Calculated properties

Calculations on Ni2As (Fm-3m) with PBEsol yield an atomic volume of 13 Å³ per atom.